Q: What does PBEsol ΔSCF on r²SCAN geometries give for Mg on Si's site next to Si on N's site in beta-Si3N4 [P63/m] (charge -1, on the N site with 3 Si at 1.73 Å, atom: Si with 2 N at 2.11 to 2.71 Å, 2 Si at 2.18 to 2.19 Å and 1 Mg at 2.50 Å, part of the defect) (remark: such values missed their lab check; the frozen core may make Si's shifts 10 to 20% too large)?
A: The Si 2p core-level binding energy shift from the defect-free crystal is -3.91 eV.

Task: estimate the PBEsol ΔSCF on r²SCAN geometries result for Cl on C's site next to Ga on Si's site in 4H-SiC [P63mc] (4H polytype, charge 0, on the Si site with 4 C at 1.89 to 1.90 Å and the C site with 4 Si at 1.88 to 1.90 Å, atom: Si with 3 C at 1.85 Å and 3 Si at 2.48 to 2.50 Å, 2.6 Å from the defect) (remark: such values missed their lab check; the frozen core may make Si's shifts 10 to 20% too large).
Answer: silicon 2p core-electron binding energy minus its value at the same site in the defect-free lattice -0.95 eV and Si 2p BE shift referenced to the mean over Si sites in the pristine host -0.97 eV

Task: estimate the HSE06 ΔSCF result for a Si atom (bonded to 1 F at 1.60 Å, 1 O at 1.65 Å, 1 Si at 2.31 Å and 1 Ge at 2.33 Å; bonded to the added F; 0.7 Å into the Si0.75Ge0.25 from the Si0.75Ge0.25/SiO2 interface at the channel's upper face) at a Si dangling bond (backed by one Ge, one O and one Si) with added F (charge 0; 0.2 Å into the Si0.75Ge0.25 from the Si0.75Ge0.25/SiO2 interface at the channel's upper face) in a stack of HfO₂/SiO₂ on strained Si₀.₇₅Ge₀.₂₅(001) with the in-plane lattice constant of Si (remark: atoms' shifts narrowly missed their lab check; one small model of the interface; the alloy is an ordered stand-in; the frozen core made Si's shifts 12% too large in test molecules).
Answer: Si 2p chemical shift relative to the same atom in the absence of the defect 0.94 eV

Task: estimate the HSE06 ΔSCF result for a Si atom (bonded to 1 F at 1.60 Å, 1 O at 1.63 Å and 2 Si at 2.33 Å; bonded to the added F; 0.6 Å into the Si from the Si/SiO2 interface at the channel's upper face) at a Si dangling bond (backed by two Si and one O) with added F (charge 0; 0.1 Å into the amorphous SiO2 from the Si/SiO2 interface at the channel's upper face) in a stack of HfO₂/SiO₂ on silicon(001) (model 2) (remark: atoms' shifts narrowly missed their lab check; one small model of the interface; the frozen core made Si's shifts 12% too large in test molecules).
Answer: Si 2p chemical shift relative to the same atom in the absence of the defect 0.85 eV

Task: estimate the HSE06 ΔSCF on r²SCAN geometries result for a complex of Si on the Hf site and Y incorporated on the Hf sublattice in HfSiO₄ [I4₁/amd] (charge -1, atom: Si with 5 O at 1.72 to 1.98 Å and 1 Si at 2.59 Å, part of the defect) (remark: such values missed their lab check; the frozen core may make Si's shifts 10 to 20% too large).
Answer: Si 2p core-level binding energy shift from the defect-free crystal 2.27 eV

Q: What does HSE06 ΔSCF give for a Si atom (bonded to 4 Si at 2.35 to 2.63 Å; 2.1 Å from the defect's centre; 1.0 Å into the Si0.5Ge0.5 from the interface) at a Si vacancy (charge -2; 2.1 Å into the Si0.5Ge0.5 from the interface) in a stack of fully strained Si₀.₅Ge₀.₅ epilayer on (001)-oriented silicon (remark: atoms' shifts narrowly missed their lab check; one small model of the interface; the frozen core made Si's shifts 12% too large in test molecules)?
A: The ΔBE(Si 2p) vs. the interior average of defect-free Si₀.₅Ge₀.₅ is -0.78 eV.

Q: What does HSE06 ΔSCF give for a Si atom (bonded to 4 O at 1.62 to 1.75 Å; 2.5 Å from the defect's centre; 1.7 Å into the amorphous SiO2 from the Si/SiO2 interface at the channel's lower face) at an O vacancy (charge +2; 1.7 Å into the amorphous SiO2 from the SiO2/Hf0.5Zr0.5O2 interface nearest the channel's lower face) in a stack of Hf₀.₅Zr₀.₅O₂/SiO₂ bilayer on (001) silicon (remark: atoms' shifts narrowly missed their lab check; one small model of the interface; the frozen core made Si's shifts 12% too large in test molecules; includes this model's interface dipole; not converged with the cell's size)?
A: The Si 2p binding energy shift with respect to the average in the interior of defect-free silicon is 5.16 eV.

Q: What does r²SCAN ΔSCF on HSE06 geometries give for a Si atom (bonded to 1 H at 1.60 Å, 1 O at 1.61 Å and 2 Si at 2.29 to 2.33 Å; bonded to the added H; 1.2 Å into the Si from the interface) at interstitial H (charge +1; 1.7 Å into the Si from the interface) in a stack of SiO₂/Si(110) interface (remark: atoms' shifts narrowly missed their lab check; one small model of the interface; a final state kept from drawing electrons into an empty level; the frozen core made Si's shifts 12% too large in test molecules)?
A: The Si 2p binding energy shift with respect to the average in the interior of defect-free silicon is 2.03 eV.

Task: estimate the PBEsol ΔSCF on HSE06 geometries result for a Si atom (bonded to 4 C at 1.74 to 1.90 Å; 2.8 Å from the defect's centre; 3.7 Å into the 4H-SiC from the interface at the Si face (0001) of 4H-SiC) at a Si vacancy (charge +1; spin moment 1 μB; 5.8 Å into the 4H-SiC from the interface at the Si face (0001) of 4H-SiC) in a stack of SiO₂ on polar 4H-SiC surfaces (remark: atoms' shifts narrowly missed their lab check; one small model of the interface; the mean of any spin-split line; atoms move off their sites; the frozen core made Si's shifts 12% too large in test molecules).
Answer: Si 2p XPS chemical shift from the mean binding energy in the defect-free 4H-SiC interior -0.29 eV

Q: What does HSE06 ΔSCF give for a Si atom (bonded to 3 O at 1.63 to 1.65 Å and 1 N at 1.71 Å; 0.0 Å from the defect's centre; 1.0 Å into the amorphous Si3N4 from the interface) at a regular Si atom (as a self-trapping site) (charge -2; 1.0 Å into the amorphous Si3N4 from the interface) in a stack of SiO₂-covered Si₃N₄ (remark: atoms' shifts narrowly missed their lab check; one small model of the interface; a lower structure may be missing; the frozen core made Si's shifts 12% too large in test molecules)?
A: The Si 2p binding energy shift relative to the average inside the defect-free amorphous Si₃N₄ is -0.48 eV.

Q: What does HSE06 ΔSCF on r²SCAN geometries give for a complex of Si incorporated on the In sublattice and Ti incorporated on the In sublattice in bixbyite In₂O₃ [Ia3̄] (charge +2, on the In site with 6 O at 2.13 to 2.23 Å, atom: Si with 4 O at 1.68 to 1.69 Å, part of the defect) (remark: such values missed their lab check; the frozen core may make Si's shifts 10 to 20% too large)?
A: The Si 2p BE shift referenced to the silicon-on-indium defect with charge +1 is -0.19 eV.

Q: What does PBEsol ΔSCF on r²SCAN geometries give for a complex of Hf incorporated on the Al sublattice and Si incorporated on the Al sublattice in corundum (Al₂O₃) (charge -2, atom: Si with 3 O at 1.94 Å and 1 Al at 2.37 Å, part of the defect) (remark: such values missed their lab check; the frozen core may make Si's shifts 10 to 20% too large)?
A: The Si 2p BE shift referenced to the silicon-on-aluminum defect with charge +1 is -5.45 eV.